When the reaction Mo((CH3)3CN)(N(CH3)2)* → Mo(N(CH3)2)* + (CH3)3CN* on Mo/N-terminated β-Mo2N(001) is calculated with rev-vdW-DF2 (remark: this method missed its lab check; the program warned about an electronic state; a much lower path may exist; an earlier saddle may be higher), the E_TS − E_IS, with the adsorbed reactant as initial state is 1.61 eV.

We ran GGA-PBEsol on Te-doped m-ZrO₂ (P21/c), 3.12 cat% Te (zero pressure, one Zr₃₁TeO₆₄ SQS) and found that its average clamped static dielectric constant is 21.3, its minimum principal static dielectric constant (clamped, constant strain) is 17.7, its intermediate principal static dielectric constant (strain-clamped) is 22.5 and its largest principal static dielectric constant at fixed strain is 23.8.

When a 5-layer stack of BN in Ab Bc Ca Ac Ba stacking (bottom-up stacking notation, uppercase anions) is calculated with DFT-LDA (remark: not checked against measurements), the ΔV (electrostatic potential averaged over atomic sites, layer 2 − layer 1, counted from the bottom) is 163.3 mV, the ΔV (electrostatic potential averaged over atomic sites, layer 3 − layer 2, counted from the bottom) is 145.3 mV, the ΔV (electrostatic potential averaged over atomic sites, layer 4 − layer 3, counted from the bottom) is -0.1 mV and the ΔV (electrostatic potential averaged over atomic sites, layer 5 − layer 4, counted from the bottom) is -160.9 mV.

We ran r2SCAN meta-GGA on the C_Al-Oᵢ associate in alpha-alumina (space group R3̄c, rhombohedral) (charge -3, C1 symmetry, atom: the defect's C, with 2 O and 1 Al as neighbours) and found that its highest local vibrational mode (LVM) frequency with only this atom allowed to move is 1364 1/cm, its ν̃_E (intermediate-stiffness axis, all other atoms fixed) is 1267 1/cm and its single-atom vibrational frequency in the softest direction with all other atoms frozen is 556 1/cm.

When NH3 adsorbed on Rh(211) is calculated with detailed balance with unit sticking on rev-vdW-DF2 (remark: this method missed its lab check on binding energies), the common logarithm of the desorption rate coefficient k_des in s⁻¹ at 200 °C is 2.9, the common logarithm of the desorption rate coefficient k_des in s⁻¹ at 300 °C is 5.0 and the common logarithm of the desorption rate coefficient k_des in s⁻¹ at 400 °C is 6.3.

We ran r²SCAN ΔSCF on r²SCAN+rVV10 geometries on a surface Mo atom (bonded to 2 O and 10 Mo, and to O of the adsorbate; 1.1 Å below the adsorbate-free surface's top heavy atom) beside intact adsorbed Hf(OMe)4 on 0.5 ML O(3-fold hollow)/Mo(110)-(2×1) (at a coverage of 0.89/nm²) (remark: its lab check passed, but had no case like this) and found that its Mo 3d5/2 binding energy (referenced to the Fermi level, calibrated to one measured line) is 228.31 eV, its ΔE_B(Mo 3d5/2) relative to the substrate line is 0.42 eV, its initial-state component of the Mo 3d5/2 binding energy shift with respect to the substrate line is 0.45 eV and its final-state relaxation term in BE(Mo 3d5/2) − BE(substrate Mo 3d5/2) is -0.03 eV.

We ran CCSD(T)//ωB97X-D3(BJ) on the reaction Se(SiH₃)₂(g) → Se(SiH₃)(g) + SiH₃(g) (remark: not checked against measurements) and found that its bond cleavage energy at 0 K is 3.24 eV.

When F on C's site in 3C-SiC (space group F-43m) (3C polytype, charge +2, spin 1/2, about C3v symmetry, nucleus: Si with 1 F at 1.82 Å and 3 C at 1.83 Å, 3.54 Å from the atom with the most spin) is calculated with r²SCAN on HSE06 geometries (remark: probably depends on the cell's size), the atomic spin population (Voronoi partitioning) is 0.035 electrons.

We ran r2SCAN meta-GGA on polar orthorhombic ZrO₂ (space group 29) with cation-site Mg at 3.12% and compensating O vacancies on 1.56% of the O sublattice ((001) thin film, in-plane biaxial strain -1%, one Zr₃₁MgO₆₃ quasirandom supercell, homogeneous ferroelectric switching along the Pbcm path in which O²⁻ penetrates the cation planes) (remark: not checked against measurements) and found that its polarization reversal barrier is 132.8 meV per formula unit, its energy of the switched state relative to the initial state, with the dopant sites unchanged is 0.0 meV per formula unit and its P_s = ΔP/2 along the c axis is 65.7 μC cm⁻².

When a single gas-phase pair of neutral Si and Kr atoms (in the lowest electronic state located) is calculated with scalar-relativistic r²SCAN, the energy of the HOMO with the atoms 0.2 Å apart is -4.68 eV, the energy of the HOMO with the atoms 0.25 Å apart is -4.00 eV, the energy of the HOMO with the atoms 0.3 Å apart is -4.37 eV, the energy of the HOMO with the atoms 0.35 Å apart is -4.92 eV, the energy of the HOMO with the atoms 0.4 Å apart is -4.29 eV and the energy of the HOMO with the atoms 0.45 Å apart is -3.57 eV.

When CHOH* → CH* + OH* on Al-terminated θ-CuAl₂(001) is calculated with harmonic transition-state theory on RPBE//rev-vdW-DF2, the log10(k_f/s⁻¹) at 200 °C is 10.5, the log10(k_f/s⁻¹) at 300 °C is 11.0, the log10(k_f/s⁻¹) at 400 °C is 11.4 and the log₁₀(k_−1/s⁻¹), reverse step, per site with θ = 1 for each reacting adsorbate, T = 300 °C is -4.4.

When the Al vacancy on fcc Al(110) (ideal cut) is calculated with r2SCAN meta-GGA (remark: not checked against measurements; this ideal face wouldn't be stable in equilibrium), the attempt frequency ν_0 (Vineyard) along [1̄10] is 24 THz and the magnitude of the imaginary frequency at the saddle point, along [1̄10] is 2.4 THz.

When the elementary step SiCl₂I* + * → SiCl₂* + I* on tetragonal WSi₂(112) with Si termination is calculated with rev-vdW-DF2 (remark: the saddle has no imaginary mode on a rigid slab; the surface itself rearranges), the d_TS(Si-I), breaking bond is 2.96 Å, the Q_ads^TS (Bader, net) is -0.49 e and the ZPE correction to E_a,fwd is -0.02 eV.

When an O atom (neighbours Zn at 1.93 Å (which has 4 O), In at 2.09 Å (5 O), In at 2.14 Å (6 O); 2.01 Å from the defect) at an O vacancy (charge +2; the missing O was bonded to 2 In and 2 Zn; nearest metals Zn at 1.8 Å, In at 2.3 Å, Zn at 2.9 Å, In at 2.9 Å and Zn at 3.2 Å) in amorphous In-Ga-Zn oxide (In:Ga:Zn = 2:1:2) is calculated with LAK on r²SCAN geometries (remark: such values missed their lab check; a learned potential made the glass), the nuclear quadrupole coupling constant C_Q of ¹⁷O is 5.72 MHz and the electric field gradient asymmetry parameter is 0.21.

When the ligand-elimination step Ir(CH₂CHCHCH₂)* + O* → Ir* + CH₂CHCH(CH₂)O* on Ir(111) is calculated with rev-vdW-DF2 (remark: the saddle is only one stage's, and another may be higher; a much lower path may exist; DFT didn't follow the whole path), the d_TS(Ir-C), breaking bond is 2.10 Å, the length of the forming C-O bond in the transition state is 2.03 Å, the magnitude of the imaginary vibrational wavenumber at the saddle point, slab kept rigid is 265 1/cm, the Q_ads^TS (Bader, net) is -0.30 e and the ZPE correction to E_a,fwd is -0.05 eV.

When HfCl4 adsorbed on a full inhibitor layer of 1,3-dimethylimidazol-2-ylidene (bound by IMe → C5H7N2* + ½ H2; 3.8 per nm²) on clean Ru(0001) (1.57 nm² supercell) is calculated with rev-vdW-DF2//r²SCAN+rVV10 (remark: not checked against measurements), the energy of molecular adsorption, with negative values meaning bound is -0.46 eV.

When IrNbSi (space group Pnma, orthorhombic) (r2SCAN-relaxed structure, b < a < c) is calculated with PBEsol + Boltzmann transport with a constant relaxation time (remark: the same calculation in r2SCAN missed its lab check on Hall coefficients for a constant mean free path; a component's sign depends on the scattering that is assumed), the normal Hall coefficient at 295 K (low field along a, negative for n-type conduction) is -3.97 ×10⁻¹⁰ m³/C, the 295 K ordinary Hall coeff. (low field, B along b, − for electrons, + for holes) is 1.05 ×10⁻¹⁰ m³/C, the ordinary Hall coefficient R_0 in the low-field limit (T = 295 K, H ∥ c, negative for electrons) is -17.8 ×10⁻¹⁰ m³/C and the ordinary ⟨R_H⟩ (295 K, B → 0, orientation average) is -6.91 ×10⁻¹⁰ m³/C.

When an O atom (bonded to 3 In; 3.72 Å from the defect) at an O vacancy (charge +2; the missing O was bonded to 2 In and 2 Zn; nearest metals In at 2.2 Å, In at 2.3 Å, Zn at 2.4 Å, Zn at 2.8 Å and Zn at 3.0 Å) in amorphous oxide with a metal composition of In:Ga:Zn = 3:1:1 is calculated with r2SCAN meta-GGA (remark: not checked against measurements; a learned potential made the glass; without the cell's charged background, about 0.2 eV higher per unit of positive charge; with the core hole its sign may differ), the initial-state O 1s core-level shift (CLS) from the mean O binding energy in the defect-free film is -0.51 eV and the O 1s binding energy shift in the initial-state approximation, relative to the same atom without the defect is -0.09 eV.

When the gas-phase dissociative ionization e⁻ + NsBu2 → CH3CH2CH(CH3)N + CH3CHCH2CH3⁺ + 2 e⁻ (parent molecule: di-sec-butylaminyl radical) is calculated with CCSD(T)//ωB97X-D3(BJ) (remark: not checked against measurements), the thermochemical threshold E_th(0 K) is 10.46 eV.

When randomly distributed substitutional S on N sites in ditantalum nitride (space group P3̄m1, trigonal) (3.0 defects per 100 lattice sites, i.e. 9% of the N sublattice) is calculated with LDA on PBEsol geometries, the density of states at the Fermi level is 0.41 states/(eV atom).

We ran GGA-PBEsol on polar orthorhombic ZrO₂ (space group 29) with cation-site Yb at 12.5% and compensating O vacancies on 3.12% of the O sublattice (zero pressure, one Zr₂₈Yb₄O₆₂ SQS) (remark: not checked against measurements) and found that its mean optical dielectric constant is 5.32.

We ran PBEsol on r²SCAN+rVV10 geometries on an La_Hf + V_O complex at the (100)-plane 180° domain wall in Pca2₁ orthorhombic HfO₂ (tetragonal mode unflipped at the wall, zero polar-layer shift, total defect charge +1, sites (0.5, 0, 0.5) and (0.25, -0.25, 0.75) of the nonpolar prototype cell, 3-fold O site, areal pair density 1/(51 Å²)) (remark: not checked against measurements; the defect's form is only metastable; uncorrected for its images' field, which can attract the wall; the defect changes its form as the wall passes) and found that its magnitude of the energy change of the defect from one domain to the other is 0.466 eV.

When wurtzite-phase Al₀.₇₅Sc₀.₂₅N in which arsenic occupies 4.17% of the anion positions (zero pressure, one Al₃₆Sc₁₂N₄₆As₂ SQS) is calculated with r²SCAN+rVV10, the mean basal-plane Born effective charge of Al (⊥ c) is 2.64 e, the mean Z*_zz of Al (z ∥ c) is 2.70 e, the mean basal-plane Born effective charge of Sc (⊥ c) is 3.02 e, the mean Z*_zz of Sc (z ∥ c) is 3.46 e, the mean basal-plane Born effective charge of N (⊥ c) is -2.77 e and the mean Z*_zz of N (z ∥ c) is -2.91 e.

We ran harmonic transition-state theory on rev-vdW-DF2 on the reaction cyclo[CCHCHCHCH]* → cyclo[CCCHCHCH]* + H* on Si-terminated C49-TiSi2(021) (axes a < c < b) (remark: this method missed its lab check on barriers) and found that its log10(k_f/s⁻¹) at 200 °C is 11.3, its log10(k_f/s⁻¹) at 300 °C is 11.6, its log10(k_f/s⁻¹) at 400 °C is 11.8 and its log₁₀(k_−1/s⁻¹), reverse step, per site with θ = 1 for each reacting adsorbate, T = 300 °C is 7.9.